{"formula": "wurtzite AlN", "case": "point defect Ta_Al, charge +2, defect conc. 1E20 cm-3, w/o free-carrier scattering", "xc": "r2SCAN + T-matrix and Boltzmann transport", "remark": "this method missed its lab check on dopants that give free carriers", "average phonon-defect scattering rate at 2 THz due to the mass difference only [ns⁻¹]": 6.8, "average phonon-defect scattering rate at 3 THz due to the mass difference only [ns⁻¹]": 110, "average phonon-defect scattering rate at 4 THz due to the mass difference only [ns⁻¹]": 560, "average phonon-defect scattering rate at 6 THz due to the mass difference only [ns⁻¹]": 90, "average phonon-defect scattering rate at 8 THz due to the mass difference only [ns⁻¹]": 56, "average phonon-defect scattering rate at 12 THz due to the mass difference only [ns⁻¹]": 76}
{"formula": "alpha-quartz SiO2", "sg": "P3221", "case": "C on O's site, net spin 0 μB at charge +2 and 1 μB at charge +1", "xc": "DFT-r2SCAN", "remark": "one charge is never the lowest (negative U); this method missed its lab check", "(+2/+1) level relative to the valence band maximum [eV]": 1.34, "(+2/+1) level's depth below the conduction band minimum [eV]": 5.27}
{"formula": "formation of SiH3* and an adsorbed chlorine atom from SiH3Cl* on silicon-terminated C49-type TiSi2(021) (Miller indices for a < c < b)", "xc": "harmonic transition-state theory on rev-vdW-DF2", "remark": "this method missed its lab check on barriers; further bonds break past the saddle", "log10(kf/s⁻¹) at 200 °C": 11.9, "log10(kf/s⁻¹) at 300 °C": 11.9, "log10(kf/s⁻¹) at 400 °C": 11.9, "log10 of the reverse rate constant in s⁻¹ at 300 °C, per site at unit coverages": 1.3, "reactive sticking coefficient at 300 °C (log10)": -0.9}
{"formula": "4H-SiC", "case": "point defect Ta_Si, ground-state configuration in each charge state", "xc": "DFT-HSE06", "remark": "not checked against measurements", "algebraically smallest eigenvalue of Pij, the elastic dipole tensor, in the 0 charge state (positive if the crystal expands) [eV]": 6.6, "median of the three elastic dipole tensor eigenvalues for the defect with charge 0 (positive when the crystal tends to expand) [eV]": 12.9, "highest principal component of the elastic dipole tensor, P_max (charge state 0, positive for expansion of the host) [eV]": 17.1}
{"formula": "gas-phase reaction TaF4(NH2) → TaF3(NH2) + F", "xc": "a collision-limit estimate on ωB97M(2)//PBE0-D3(BJ)", "remark": "not checked against measurements", "log10 of an upper bound on the high-pressure rate constant in s⁻¹ at 200 °C": -48.5, "log10 of an upper bound on the high-pressure rate constant in s⁻¹ at 300 °C": -36.9, "log10 of an upper bound on the high-pressure rate constant in s⁻¹ at 400 °C": -28.7}
{"formula": "surface reaction CH3OH* + F* ⟶ CH3O* + HF* on the Ir(211) slab", "xc": "harmonic transition-state theory on RPBE//rev-vdW-DF2", "remark": "the saddle is mainly another motion than the bond's breaking", "log10 of the forward rate coefficient in s⁻¹ per surface site at 200 °C, for unit coverages of the reactants": 9.3, "log10 of the forward rate coefficient in s⁻¹ per surface site at 300 °C, for unit coverages of the reactants": 9.7, "log10 of the forward rate coefficient in s⁻¹ per surface site at 400 °C, for unit coverages of the reactants": 9.9, "log10 of the reverse rate constant in s⁻¹ at 300 °C, per site at unit coverages": 8.9}
{"formula": "monoclinic HfO2", "sg": "P2_1/c", "case": "fluorine interstitial migration, path: the lowest for long-range travel within one plane, charge -1", "xc": "DFT-r2SCAN", "remark": "not checked against measurements", "diffusion energy barrier [eV]": 1.50, "migration volume ΔVm = ∂Em/∂P [Å^3]": 12.3, "biaxial strain sensitivity of the activation energy for migration, (001) plane, tension positive [meV/%]": -119, "strain sensitivity of the diffusion (migration) barrier, ∂Em/∂ε, uniaxial stress along [100], tension positive [meV/%]": -113}
{"formula": "Re2C", "sg": "P6_3/mmc", "xc": "DFT-r2SCAN", "remark": "not checked against measurements", "Re s-orbital share of the PDOS at EF [%]": 1, "percentage Re p character of the projected density of states at the Fermi level [%]": 1, "Re d-state weight in the summed PDOS at EF [%]": 87, "percentage C p character of the projected density of states at the Fermi level [%]": 11}
{"formula": "hydrogenated amorphous silicon carbonitride (SiCN:H) with 21% H (modelled as Si46N32C26H28)", "case": "one Ne atom", "xc": "transition-state theory on r2SCAN+rVV10", "remark": "not checked against measurements; the glass is a bond-switching model; uncertain by an order of magnitude or more; a real film may be far more permeable; in some cells the top is approximate, as no saddle converged", "log10 permeability in mol/(m s Pa) at 25 °C (dilute-gas limit, median of 5 cells)": -31.1, "log10 permeability in mol/(m s Pa) at 200 °C (dilute-gas limit, median of 5 cells)": -24.8, "log10 permeability in mol/(m s Pa) at 400 °C (dilute-gas limit, median of 5 cells)": -21.5}
{"formula": "Al", "sg": "Fm-3m", "case": "point defect Ta_Al", "xc": "PBEsol + defect scattering theory", "residual resistivity per atomic percent in the dilute limit [μΩ cm per at.%]": 6.85}
{"formula": "amorphous form of InGaZnO4", "case": "O atom (bonded to 1 Ga and 2 Zn at 1.81 to 2.00 Å), pristine structure from quench run 7", "xc": "LAK on r2SCAN geometries", "remark": "such values missed their lab check; a learned potential made the glass", "¹⁷O quadrupolar coupling constant C_Q [MHz]": 3.88}
{"formula": "OH-terminated α-Al2O3(0001) with 15.3 bridging OH nm⁻²", "case": "band of the O-H stretch of OH bonded to two Al (the lower in wavenumber of 2 such; 2 modes per cell) at the reacting site before the step O-H* + Hf(MeCp)2Me(OMe) → O-Hf(MeCp)2(OMe)* + CH4, computational cell 1.4 nm² in area", "xc": "DFT-PBEsol", "mean bond distance of the stretching bonds [angstrom]": 0.973}
{"formula": "β-Si3N4", "case": "point defect Ag_i, total magnetization (μB): 1 for q = 0, 0 for q = -1", "xc": "DFT-HSE06", "ΔQ (0/-1) [amu^½ Å]": 1.96, "maximum ionic displacement between the 0 and -1 charge states [angstrom]": 0.24}
{"formula": "an adlayer of (CH3)3CN on Mo(111)", "case": "1.2 nm² cell", "xc": "rev-vdW-DF2", "remark": "not checked against measurements; the surface itself rearranges; a forced packing, past saturation", "adlayer energy of formation normalized per adsorbate, 5.8 adsorbates per nm², reference gases CH4, NH3 and H2 [eV]": 3.47}
{"formula": "Ti/InSe monolayer with one upper-face Se monovacancy (one Ti atom, no substrate)", "xc": "HSE06+rVV10 on r2SCAN+rVV10 geometries", "remark": "not checked against measurements; from below, a trap on the path costs more to leave; leaving the opening costs more", "crossing barrier from the upper face to the lower face, with the landed adatom as initial state [eV]": 0.64, "ΔE‡ for upward passage through the sheet, relative to the landing site on the lower face [eV]": 0.30}
{"formula": "rutile GeO2", "sg": "P4_2/mnm", "case": "point defect Ta_Ge", "xc": "DFT-r2SCAN", "dNN(Ta–O) at q = +1 [angstrom]": 1.96, "distance of the Ta atom from the lattice site, charge +1 [angstrom]": 0.00, "dNN(Ta–O) at q = 0 [angstrom]": 1.98, "distance of the Ta atom from the lattice site, charge 0 [angstrom]": 0.00}
{"formula": "clean TiN(100) surface", "case": "reaction CHO2* → CHO* + O* at a full inhibitor layer of HCOOH (bound by HCOOH → CHO2* + ½ H2; 5.6 per nm²), 1.78 nm² of surface per supercell", "xc": "rev-vdW-DF2//r2SCAN+rVV10", "remark": "r2SCAN+rVV10 missed its lab check on layers' densities and losses", "activation barrier [eV]": 2.43}
{"formula": "W(CH3NCH2)* → W* + CH3NCH2* on Si-terminated WSi2(112) in its tetragonal structure", "xc": "optB88-vdW//rev-vdW-DF2", "remark": "the same calculation in rev-vdW-DF2 missed its lab check; an earlier saddle may be higher", "activation energy from the adsorbed reactant [eV]": 1.47}
{"formula": "CH overlayer on Cu(111)", "case": "slab area 0.9 × 10⁻¹⁴ cm² per cell", "xc": "rev-vdW-DF2", "work function at an adsorbate density of 1.1 nm⁻² [eV]": 4.96, "Δq_Bader per adsorbate (mean, negative for electron gain) at 1.1 nm⁻² [e]": -0.53, "work function at an adsorbate density of 4.4 nm⁻² [eV]": 4.76, "Δq_Bader per adsorbate (mean, negative for electron gain) at 4.4 nm⁻² [e]": -0.53}
{"formula": "neutral H atom interacting with a neutral Rh atom in vacuum", "case": "lowest-lying state found, central collision (b = 0), energy in the centre-of-mass frame", "xc": "scalar-relativistic Hartree-Fock", "remark": "not checked against measurements", "distance of closest approach r0 at E = 1 eV [angstrom]": 1.177, "distance of closest approach r0 at E = 3 eV [angstrom]": 1.076, "distance of closest approach r0 at E = 10 eV [angstrom]": 0.902, "distance of closest approach r0 at E = 30 eV [angstrom]": 0.713, "distance of closest approach r0 at E = 100 eV [angstrom]": 0.512, "distance of closest approach r0 at E = 300 eV [angstrom]": 0.3445}
{"formula": "cubic Dy2O3", "case": "point defect H_i, each chemical potential set to the energy per atom of the pure element", "xc": "rev-vdW-DF2 with HSE06 band edges", "remark": "a lower state may be missing; the guest's 4f shell is frozen; not checked against measurements", "defect formation enthalpy with the Fermi energy at midgap [eV]": 0.16, "most stable charge state with the Fermi level at midgap [e]": 1}
{"formula": "wurtzite GaN", "sg": "P6_3mc", "case": "point defect Fe_Ga, charge -1, spin 2, about Cs symmetry, nucleus: Ga with 4 N at 1.92 to 1.96 Å, 3.15 Å from the atom with the most spin", "xc": "r2SCAN on HSE06 geometries", "remark": "the isotropic part lacks core polarization; in a test radical the isotropic part was over 25% off the all-electron value", "A_iso(⁶⁹Ga) [MHz]": 11.6, "anisotropic part (A∥ − a_iso)/2 of the ⁶⁹Ga hyperfine interaction [MHz]": 0.77}
{"formula": "gas-phase dissociative electron attachment e⁻ + MoCp2Me2 → MoCpMe2 + Cp⁻", "xc": "PBE0-D3(BJ)//ωB97X-D3(BJ)", "remark": "not checked against measurements; a ground state's spin is unsure", "thermochemical threshold at 0 K [eV]": 1.79}
{"formula": "wet-etch step in which aqueous HF2⁻ cleaves the Ge-H bond of the Ge cluster model Ge(GeH3)2(OH)-H", "case": "3 additional explicit H₂O, etchant at 1 mol L⁻¹, associative reaction path", "xc": "r2SCAN-D4/SMD//B3LYP-D4", "remark": "this method missed its lab check; no saddle was found, so a constrained structure stands in for it", "ΔG of TS1 for Ge-F bond formation at 25 °C with respect to the separate reactants [kJ mol⁻¹]": 58.3}